First-principles data

## CaNi2Cu10 (space group Fmmm, no. 69)
DFT (r2SCAN) results
colour CIELAB (L*): 83
colour CIELAB (a*): 1
colour CIELAB (b*): 4
colour CIELAB (C*): 4